H2O + SiHF2(OH) reaction yielding SiF2(OH)2 + H2 in water, undissociated species, c = 1 mol/L, pure H2O as implicit solvent only by ωB97M-V/C-PCM//B3LYP-D4 (remark: checked against only a few measurements) → ΔrG(25 °C) -93.7 kJ mol⁻¹
dissociative attachment (e + TiO → Ti⁻ + O, gas phase) by B2GP-PLYP-D3(BJ)//ωB97X-D3(BJ) (remark: not checked against measurements) → Eth (thermochemical, 0 K) 6.97 eV
Zr3Al (Pm-3m, No. 221), 0.2 atomic percent excess aluminum by PBEsol + dilute-defect thermodynamics (remark: the same calculation in r2SCAN missed its lab check on diffusion in compounds; a lower path may exist) → Q_eff for diffusion via divacancies at 300 °C, E_f + Em 6.40 eV
Ni(cyclo[CCHCHCHCH])(CH2CHCH2) adsorbed on Si-terminated NiSi2(111) by optB88-vdW//rev-vdW-DF2 (remark: the same calculation in rev-vdW-DF2 missed its lab check) → formation energy relative to Ni(s), CH4(g) and H2(g) 7.65 eV
gaseous [ZnMe(OEt)]2 by PBE0-D3(BJ) → total dipole moment 0.34 D, highest occupied molecular orbital eigenvalue, ε_HOMO -7.12 eV, computed E_gap (HOMO-LUMO) 6.70 eV, vibrational zero-point energy 556.6 kJ mol⁻¹, absolute entropy at 298 K (standard state) 575 J/(mol K), harmonic ν̃ of the most intense IR band 1142 cm^-1
gallium(III) nitride (GaN), O dopant on a N site adjacent to interstitial F (O_N–F_i), charge +1, spin 1/2, about C1 symmetry, nucleus: O with 4 Ga at 1.94 to 2.14 Å, part of the defect, 3.91 Å from the atom with the most spin by HSE (remark: this charge is never the stable one) → isotropic hyperfine parameter a for ¹⁷O 0.33 MHz, ¹⁷O dipolar hyperfine coupling T (A∥ = a_iso + 2T) -0.37 MHz, e²qQ/h for ¹⁷O -2.35 MHz, electric field gradient asymmetry parameter 0.87, spin-up minus spin-down electron count in the atom's Voronoi cell 0.001 electrons, local p-channel spin population (PAW-sphere projection) 0.001 electrons
Br-substituted 2H-WS2 (P63/mmc, 2.08% of S replaced, N_Br = 7.7×10²⁰ cm⁻³), bulk layered crystal, periodic array of neutral dopants, at the undoped r2SCAN+rVV10 lattice, site symmetry 3m by r2SCAN+rVV10 (remark: not checked against measurements) → mean radius R1 of the first coordination shell of Br 2.627 angstrom, Br off-centering distance 0.26 angstrom, avg. NN bond length of the replaced host atom (undoped) 2.409 angstrom
Mo + Rh system (two neutral atoms in free space), energetically lowest electronic state obtained by scalar-relativistic r2SCAN → energy of the second-lowest electron configuration found relative to the lowest at r = 0.9 Å 0.48 eV, energy of the second-lowest electron configuration found relative to the lowest at r = 1 Å 0.11 eV, energy of the second-lowest electron configuration found relative to the lowest at r = 1.1 Å 0.05 eV, energy of the second-lowest electron configuration found relative to the lowest at r = 1.2 Å 0.25 eV, energy of the second-lowest electron configuration found relative to the lowest at r = 1.3 Å 0.46 eV, energy of the second-lowest electron configuration found relative to the lowest at r = 1.4 Å 0.49 eV
indium(III) phosphide (InP), interstitial Si (Si_i), charge state +2, free-carrier scattering neglected by HSE06 (partly with r2SCAN force constants) + T-matrix and Boltzmann transport (remark: the same calculation in r2SCAN missed its lab check on dopants that give free carriers; the defect's scattering is probably a little low) → lattice thermal conductivity κL (300 K, 1e17 defects/cm³) 71.4 W/(m·K), κ_lat(300 K) at a defect concentration of 1×10¹⁸ cm⁻³ 69.1 W/(m·K), lattice thermal conductivity at 300 K for a defect concentration of 1 × 10¹⁹ cm⁻³ 55.7 W/(m·K), phonon thermal conductivity at 300 K and a defect density of 1 × 10²⁰ cm⁻³ 29.1 W/(m·K), phonon thermal conductivity at 300 K and a defect density of 1 × 10²¹ cm⁻³ 14.6 W/(m·K)
clean C54-TiSi2(001) slab, B atom (bonded to 4 H and B, and to Ti of the surface) of intact adsorbed B2H6, areal coverage of 0.64 per square nanometer by r2SCAN+rVV10 (remark: the thin slab distorts; the surface is metastable, as it has a lower form; at best metastable, as a reacted form is lower) → minimum bond distance r_min(B–H) 1.21 angstrom, max. B-H bond distance 1.33 angstrom, r(B-B) 1.74 angstrom, B–Ti bond length to the surface 2.37 angstrom, vertical distance above the highest heavy atom of the adsorbate-free surface 2.3 angstrom
the transition state of the gas-phase reaction Hf(CH3O)3Cp + cyclo[OSiH2OSiH2OSiH2] → Hf(OSiH2OSiH2OSiH2OCH3)(CH3O)2Cp, singlet path; second reactant: a molecular model of a siloxane ring of three Si; surface modeled: silica by ωB97X-D3(BJ) → breaking Hf–O bond length 2.17 angstrom, order of the breaking hafnium-oxygen bond from Mayer analysis 0.44, breaking Si–O bond length 1.82 angstrom, order of the breaking silicon-oxygen bond from Mayer analysis 0.70, bond-forming Hf···O distance 2.21 angstrom, Mayer bond order of the incipient Hf···O bond 0.37
gas-phase dissociative ionization e⁻ + TiMeCl3 → TiCl3 + CH3⁺ + 2 e⁻ by ωB97M-V//ωB97X-D3(BJ) (remark: not checked against measurements) → Eth (thermochemical, 0 K) 11.84 eV
gas-phase dissociative ionization e⁻ + Si(OMe)3(OEt) → Si(OMe)2(OEt)⁺ + OCH3 + 2 e⁻ by ωB97M-V//ωB97X-D3(BJ) (remark: not checked against measurements) → Eth (thermochemical, 0 K) 11.22 eV
adsorbate-free Cu(111) surface, ordered monolayer of the thiol C12H26S (R-SH → RS* + ½ H2, R = dodecyl), coverage 4.55 molecules nm⁻², 1 per surface cell by rev-vdW-DF2 (remark: this kind of calculation missed its lab check; without the metal adatoms that real thiolates bind; such tilts were far too large) → chain tilt angle from the surface normal 38 degrees
gaseous CI, name: iodomethylidyne radical by CCSD(T)//ωB97X-D3(BJ) (remark: not checked against measurements) → vertical ionization energy 8.43 eV, EA (vertical) 1.42 eV, electron affinity (adiabatic) 1.70 eV, first VDE of the corresponding monoanion 1.91 eV
bare RuAl(110), Al atom (bonded to 3 C, and to 2 Ru and Al of the surface) of intact adsorbed AlMe3, coverage 1.00 per nm² by r2SCAN on r2SCAN+rVV10 geometries → net Bader charge of the aluminum atom in the ground state 2.15 e, Bader charge of Al with the core hole (hole charge included) 1.46 e, gain in QTAIM electron population of the adsorbate due to the core hole (exaggerates the charge transfer) 1.35